Within MACE-MPA-0 (machine-learned potential), Li2PbGeTe3Se in #8 is found to have a ΔHf of -0.55 eV atom⁻¹. Within PET-OMat-S (machine-learned potential), Nb2Ni3RhAl6 in I4mm is found to have a ΔHf of -0.61 eV atom⁻¹. BeAg2PbTe4 in #121 was studied in r2SCAN+rVV10 (remark: doubtful: it includes the strain energy of another functional's geometry), where its ΔHf equals -0.14 eV atom⁻¹. Within MACE-MPA-0 (machine-learned potential), NiGe in #198 is found to have a ΔHf of -0.19 eV atom⁻¹.